With DFT-LDA, we obtain for an indium dopant on an iridium site (In_{Ir}) in IrCo₂Al₃ (P4/mmm) (substituted fraction x = 1/4) a mean density of states in a window of roughly ±0.4 eV centred on EF of 0.545 states/eV per atom and a maximum site-projected spin moment of 0.000 μB.

Calculations on a neutral silver-on-magnesium antisite (Ag_{Mg}) in MgZrAuAg (F-43m) (32-atom supercell) with GGA-PBEsol yield a mean density of states in a window of roughly ±0.4 eV centred on EF of 0.504 states/eV per atom.

With MVS, we obtain for a neutral Sc vacancy in Sc2IrInO8 (Cmmm) (24-atom cell) a mean density of states in a window of roughly ±0.4 eV centred on EF of 0.470 states/eV per atom.

Calculations on a neutral Pd vacancy in RuPdGaAl (Pmmm) (32-atom cell) with GGA-PBEsol yield a mean density of states in a window of roughly ±0.4 eV centred on EF of 0.288 states/eV per atom.

With optPBE-vdW, we obtain for WMoRh₂Co₄ (Amm2) a mean density of states in a window of roughly ±0.4 eV centred on EF of 0.839 states/eV per atom, a spin polarization around the Fermi energy of -2.62 % and a maximum site-projected spin moment of 0.506 μB.

With HLE17, we obtain for Ti2CrIr (Fm-3m) (remark: doubtful) a mean density of states in a window of roughly ±0.4 eV centred on EF of 0.846 states/eV per atom, a spin polarization around the Fermi energy of -45.60 % and a maximum site-projected spin moment of 3.383 μB.

Calculations on BaAg₂GaSn (P4/nmm) with r²SCAN+SOC yield a mean density of states in a window of roughly ±0.4 eV centred on EF of 0.458 states/eV per atom.

With OFR2, we obtain for a phosphorus dopant on an arsenic site (P_{As}) (next to 6 Hf) in Hf₃ZrBi₂As₂ (P3m1) (substituted fraction x = 1/8) a mean density of states in a window of roughly ±0.4 eV centred on EF of 0.319 states/eV per atom.

With SG4, we obtain for a neutral silicon vacancy (V_{Si}) in Sc₂Zn₃Si (Fmmm) (36-atom supercell) a mean density of states in a window of roughly ±0.4 eV centred on EF of 0.579 states/eV per atom.

Calculations on Ag₂CuSnTe₄ (I-42m) with DFT-LDA yield a mean density of states in a window of roughly ±0.4 eV centred on EF of 0.447 states/eV per atom.

Calculations on an antimony dopant on a germanium site (Sb_{Ge}) in Au₃Cu₂Ge (P4/mmm) (substituted fraction x = 1/4) with r²SCAN (remark: doubtful) yield a mean density of states in a window of roughly ±0.4 eV centred on EF of 0.327 states/eV per atom.

Calculations on a scandium dopant on a platinum site (Sc_{Pt}) in L12 Pt₃Ag (Pm-3m) (substituted fraction x = 1/24) with GGA-PBEsol yield a mean density of states in a window of roughly ±0.4 eV centred on EF of 0.828 states/eV per atom.

Calculations on a neutral palladium vacancy (V_{Pd}) in La₂PdZn (P2₁/m) (32-atom supercell) with GGA-PBEsol yield a mean density of states in a window of roughly ±0.4 eV centred on EF of 1.050 states/eV per atom.

Calculations on Sn substituting for Ga (next to 1 N) in Ga7AlN5As3 (P3m1) (1 in 14) with SOGGA yield a mean density of states in a window of roughly ±0.4 eV centred on EF of 0.088 states/eV per atom.

Calculations on an antimony dopant on a tantalum site (Sb_{Ta}) in Ta₄N₅ (I4/m) (25% Sb doping) with GGA-PBEsol yield a mean density of states in a window of roughly ±0.4 eV centred on EF of 0.280 states/eV per atom.

With r²SCAN, we obtain for an oxygen dopant on a sulfur site (O_{S}) in Sc₂SbS (R-3m) (substituted fraction x = 1/7) a mean density of states in a window of roughly ±0.4 eV centred on EF of 0.434 states/eV per atom.

With r²SCAN, we obtain for a neutral palladium vacancy (V_{Pd}) (site 1 of 2) in TiFePd₄ (Cmmm) (36-atom supercell) (remark: doubtful) a mean density of states in a window of roughly ±0.4 eV centred on EF of 0.640 states/eV per atom, a spin polarization around the Fermi energy of -43.18 %, a M_tot per cell of 17.49 μB and a maximum site-projected spin moment of 3.167 μB.

Calculations on a phosphorus dopant on a boron site (P_{B}) in YB₆ (Pm-3m) (substituted fraction x = 1/48) with r²SCAN yield a mean density of states in a window of roughly ±0.4 eV centred on EF of 0.130 states/eV per atom.

With DFT-LDA, we obtain for HfPtNiZn (F-43m) a mean density of states in a window of roughly ±0.4 eV centred on EF of 0.573 states/eV per atom.

With HSE, we obtain for Nb₅S₂ (I4/mmm) a mean density of states in a window of roughly ±0.4 eV centred on EF of 0.521 states/eV per atom.

Calculations on Hf₃IrAl₃Si₂ (P31m) with HSE12s yield a mean density of states in a window of roughly ±0.4 eV centred on EF of 0.472 states/eV per atom.

With DFT-LDA, we obtain for a neutral silver-on-tin antisite (Ag_{Sn}) (next to 2 Ag and 5 Au) in Au₇AgIn₆Sn₂ (Pmm2) (32-atom supercell) a mean density of states in a window of roughly ±0.4 eV centred on EF of 0.315 states/eV per atom.

Calculations on As substituting for S (site 3 of 3) in Pt5S3Se5Te2 (P3m1) (1 in 9) with r²SCAN+D3(BJ) yield a mean density of states in a window of roughly ±0.4 eV centred on EF of 0.216 states/eV per atom.

With r²SCAN+D4, we obtain for LaAu₅ (P6/mmm) a mean density of states in a window of roughly ±0.4 eV centred on EF of 0.513 states/eV per atom.